Task: estimate the transition-state theory on optB88-vdW//r2SCAN+rVV10 result for tetrakis(dimethylamido)hafnium adsorbed on a full inhibitor layer of pivalic acid (bound by tBuCOOH + OH* → C5H9O2* + H2O; 3.3 per nm²) on amorphous HfO2 with 6.7 OH per 100 Å² of surface (10 Pa gas pressure, 1.19 nm² cell) (remark: not checked against measurements; one patch of a glass that a learned potential made; with estimated vibrations).
Answer: lg θ_eq for molecular adsorption at 250 °C, with no reactions considered -7.7

Q: What does transition-state theory on optB88-vdW//r2SCAN+rVV10 give for SnCl4 adsorbed on amorphous Si3N4 with 4.3 NH2 and 4.3 NH per nm² (1.16 nm² cell, gas at 10 Pa) (remark: not checked against measurements; one patch of a glass that a learned potential made; the slab has a lower form)?
A: The lg θ_eq for molecular adsorption at 250 °C, with no reactions considered is -0.2.

Q: What does transition-state theory on optB88-vdW//r2SCAN+rVV10 give for MoCl5 adsorbed on a full inhibitor layer of 3-hexyne (bound by hexyne → C6H9* + ½ H2; 3.4 per nm²) on bare W(110) (1.48 nm² cell, gas at 10 Pa) (remark: not checked against measurements; each molecule is taken to wait as the bound ion; the adsorbed precursor is ionized, so this holds only at about one per cell; with estimated vibrations)?
A: The lg θ_eq for molecular adsorption at 400 °C, with no reactions considered is -2.9.

Task: estimate the transition-state theory on rev-vdW-DF2//r2SCAN+rVV10 result for H2 adsorbed on a full inhibitor layer of diethyl sulfide (bound by Et2S → C2H5S* + C2H5*; 2.6 per nm²) on Mo (110), bare (10 Pa gas pressure, 1.54 nm² cell) (remark: r2SCAN+rVV10 missed its lab check on layers' densities and losses; the reference surface relaxed to a lower form).
Answer: lg θ_eq for molecular adsorption at 250 °C, with no reactions considered -6.7